MgO (magnesium oxide), Re on the Mg site, charge +1, spin 1, about D4h symmetry, nucleus: Mg with 6 O at 2.06 to 2.15 Å, 3.02 Å from the atom with the most spin, mean of 8 alike
functional: PBEsol on HSE06 geometries
remark: the isotropic part lacks core polarization
²⁵Mg isotropic hyperfine coupling constant: -0.85 MHz
anisotropic ²⁵Mg hyperfine coupling constant b (A∥ = a + 2b): -0.16 MHz